At the transition-state theory on ωB97M-V//r²SCAN+rVV10 level, the etch step (*Ge)3GeF + H2O(g) → (*Ge)2GeF(OH) + *GeH (H2O breaking the Ge-Ge back bond) on Ge(111) with one F bonded to every outermost Ge atom (1.25 nm² cell) (remark: r2SCAN+rVV10 missed its lab check on barriers) shows a log10 of the rate per vacant site in s⁻¹ for barrier crossing from the gas phase, 1 Torr and 25 °C of -21.5, a log10 of the rate per vacant site in s⁻¹ for barrier crossing from the gas phase, 1 Torr and 250 °C of -11.4, a log10 of the rate per vacant site in s⁻¹ for barrier crossing from the gas phase, 1 Torr and 600 °C of -5.9, a log10 k (k in s⁻¹) at 25 °C, starting from the adsorbed state of -20.1, a log10 k (k in s⁻¹) at 250 °C, starting from the adsorbed state of -6.4 and a log10 k (k in s⁻¹) at 600 °C, starting from the adsorbed state of 1.0.

At the transition-state theory on HSE06-D3(BJ)//r²SCAN+rVV10 with a ωB97M-V cluster correction level, the reaction N-H* + Si(NCO)4 → N-Si(NCO)3* + HNCO (first ligand exchange) on β-Si3N4(0001) with 6.0 NH2 and 6.0 NH per nm² (1.50 nm² cell) (remark: r2SCAN+rVV10 missed its lab check on barriers; this method's largest rise lies between other states) shows a base-10 logarithm of the forward reaction rate (s⁻¹ per vacant site) for the gaseous reactant at 1 Torr and 100 °C of 3.9, a base-10 logarithm of the forward reaction rate (s⁻¹ per vacant site) for the gaseous reactant at 1 Torr and 200 °C of 2.4, a base-10 logarithm of the forward reaction rate (s⁻¹ per vacant site) for the gaseous reactant at 1 Torr and 300 °C of 1.4 and a base-10 logarithm of the forward reaction rate (s⁻¹ per vacant site) for the gaseous reactant at 1 Torr and 400 °C of 0.8.

At the transition-state theory on ωB97M-V//r²SCAN+rVV10 level, the etch step (*Si)2(*SiH)Si(OH) + HBr(g) → (*Si)2(*SiH)SiBr + H2O(g) (HBr replacing OH) on (2×1)-reconstructed Si(100) with OH/H-capped dimers (one of each per dimer), every OH on the same side of the row (1.18 nm² cell) (remark: r2SCAN+rVV10 missed its lab check on barriers; a higher saddle may lie on the way; the saddle covers only a later part of the step; the surface is metastable, as it has a lower form) shows a log10 of the rate per vacant site in s⁻¹ for barrier crossing from the gas phase, 1 Torr and 25 °C of -1.0, a log10 of the rate per vacant site in s⁻¹ for barrier crossing from the gas phase, 1 Torr and 250 °C of 0.1, a log10 of the rate per vacant site in s⁻¹ for barrier crossing from the gas phase, 1 Torr and 600 °C of 0.8, a log10 k (k in s⁻¹) at 25 °C, starting from the adsorbed state of 3.4, a log10 k (k in s⁻¹) at 250 °C, starting from the adsorbed state of 7.4 and a log10 k (k in s⁻¹) at 600 °C, starting from the adsorbed state of 9.5.

At the transition-state theory on HSE06-D3(BJ)//r²SCAN+rVV10 level, the reaction O-H* + Si3H8 → O-SiH2(SiH3)* + SiH4 (first ligand exchange) on amorphous SiO₂ with 4.1 × 10¹⁴ OH groups/cm² (1.45 nm² cell) (remark: r2SCAN+rVV10 missed its lab check on barriers; one patch of a glass that a learned potential made) shows a base-10 logarithm of the forward reaction rate (s⁻¹ per vacant site) for the gaseous reactant at 1 Torr and 100 °C of -14.7, a base-10 logarithm of the forward reaction rate (s⁻¹ per vacant site) for the gaseous reactant at 1 Torr and 200 °C of -11.7, a base-10 logarithm of the forward reaction rate (s⁻¹ per vacant site) for the gaseous reactant at 1 Torr and 300 °C of -9.6, a base-10 logarithm of the forward reaction rate (s⁻¹ per vacant site) for the gaseous reactant at 1 Torr and 400 °C of -8.2, a log10 k for the surface reaction of the adsorbed reactant (k in s⁻¹, 100 °C) of -13.0 and a log10 k for the surface reaction of the adsorbed reactant (k in s⁻¹, 200 °C) of -7.7.

According to transition-state theory on HSE06-D3(BJ)//r²SCAN+rVV10 with a CCSD(T) cluster correction, the etch step (*Ge)2(*SiH)Ge• + HCl(g) → (*Ge)2(*SiH)GeCl + H(g) (the dangling bond taking Cl from HCl) on Si₀.₅Ge₀.₅(100)-(2×1):H (one H per dimer atom) (1.22 nm² cell) (remark: this method missed its lab check on barriers; one random arrangement of the alloy; semilocal DFT tends to lower or remove radicals' barriers) has a base-10 logarithm of the reaction rate in s⁻¹ per unoccupied site, starting from the gaseous reactant at 1 Torr and 25 °C of -12.5, a base-10 logarithm of the reaction rate in s⁻¹ per unoccupied site, starting from the gaseous reactant at 1 Torr and 250 °C of -5.2, a base-10 logarithm of the reaction rate in s⁻¹ per unoccupied site, starting from the gaseous reactant at 1 Torr and 600 °C of -1.2, a log₁₀ of the surface reaction rate constant k (s⁻¹) from the adsorbed state at 25 °C of -6.1 and a log₁₀ of the surface reaction rate constant k (s⁻¹) from the adsorbed state at 250 °C of 2.3.

According to transition-state theory on RPBE//r²SCAN+rVV10, the reaction NH3(g) → NH2* + H* (dissociative adsorption; NH2 goes to the Ga atom and H to the As atom) at two bonded surface atoms (bare Ga and bare As) on bare GaAs(110) (1.35 nm² cell) (remark: r2SCAN+rVV10 missed its lab check on barriers) has a log₁₀ of the rate of crossing the barrier from the gas, per free site, in s⁻¹, at p = 1 Torr and T = 400 °C of -7.6, a log₁₀ of the rate of crossing the barrier from the gas, per free site, in s⁻¹, at p = 1 Torr and T = 550 °C of -5.7, a log₁₀ of the rate of crossing the barrier from the gas, per free site, in s⁻¹, at p = 1 Torr and T = 700 °C of -4.4, a log10 k (s⁻¹) for barrier crossing from the adsorbed state, 400 °C of -1.4, a log10 k (s⁻¹) for barrier crossing from the adsorbed state, 550 °C of 1.2 and a log10 k (s⁻¹) for barrier crossing from the adsorbed state, 700 °C of 3.1.

At the transition-state theory on rev-vdW-DF2//r²SCAN+rVV10 level, the reaction O-H* + BF3 → O-BF2* + HF (first ligand exchange) on hydroxylated α-Al₂O₃(0001) surface bearing 15.3 bridging OH per nm² (1.37 nm² cell) (remark: r2SCAN+rVV10 missed its lab check on barriers; a higher saddle may lie on the way; the products lie above the transition state) shows a base-10 logarithm of the forward reaction rate (s⁻¹ per vacant site) for the gaseous reactant at 1 Torr and 300 °C of 2.9, a base-10 logarithm of the forward reaction rate (s⁻¹ per vacant site) for the gaseous reactant at 1 Torr and 400 °C of 2.6, a log10 k for the surface reaction of the adsorbed reactant (k in s⁻¹, 100 °C) of -2.2, a log10 k for the surface reaction of the adsorbed reactant (k in s⁻¹, 200 °C) of 1.0, a log10 k for the surface reaction of the adsorbed reactant (k in s⁻¹, 300 °C) of 3.1 and a log10 k for the surface reaction of the adsorbed reactant (k in s⁻¹, 400 °C) of 4.6.

According to transition-state theory on r²SCAN+rVV10, the reaction H2O(g) → OH* + H* (dissociative adsorption; OH goes to the In atom and H to the P atom) at two top atoms that face each other across a trough (bare In and bare P) on bare InP (110) surface (1.47 nm² cell) (remark: this method missed its lab check on barriers) has a base-10 logarithm of the forward reaction rate (s⁻¹ per vacant site) for the gaseous reactant at 1 Torr and 400 °C of 3.8, a base-10 logarithm of the forward reaction rate (s⁻¹ per vacant site) for the gaseous reactant at 1 Torr and 550 °C of 3.6, a base-10 logarithm of the forward reaction rate (s⁻¹ per vacant site) for the gaseous reactant at 1 Torr and 700 °C of 3.5, a log10 k for the surface reaction of the adsorbed reactant (k in s⁻¹, 400 °C) of 7.3, a log10 k for the surface reaction of the adsorbed reactant (k in s⁻¹, 550 °C) of 8.3 and a log10 k for the surface reaction of the adsorbed reactant (k in s⁻¹, 700 °C) of 9.1.